orthorhombic Al4Fe5Mn in Pmmm | r2SCAN | mean energy of a set of vacancies 1.60 eV
orthorhombic In2MgAc in Pnma | r2SCAN | mean energy of a set of vacancies 1.45 eV
orthorhombic Al2CoY in Cmcm | r2SCAN | mean energy of a set of vacancies 2.03 eV
orthorhombic ZrGe3 in Cmcm | r2SCAN | mean energy of a set of vacancies 0.37 eV
tetragonal Zn2Ni9Mo in P4/mmm | r2SCAN | mean energy of a set of vacancies 1.53 eV
cubic GaNi6La12 in Im-3 | r2SCAN | mean energy of a set of vacancies 1.26 eV
monoclinic RhNi3Ge4 in Pm | r2SCAN | mean energy of a set of vacancies 1.47 eV
orthorhombic Mo5V in Cmmm | r2SCAN | mean energy of a set of vacancies 3.58 eV
hexagonal CuZr5Sb3 in P6_3/mcm | r2SCAN+rVV10 | mean energy of a set of vacancies 1.81 eV
orthorhombic Sr11Sb10 in Immm | r2SCAN | mean energy of a set of vacancies 0.38 eV
orthorhombic Al5Hf2Li in Pbam | r2SCAN | mean energy of a set of vacancies 1.64 eV
orthorhombic AlFeSc in Cmcm | r2SCAN | mean energy of a set of vacancies 2.20 eV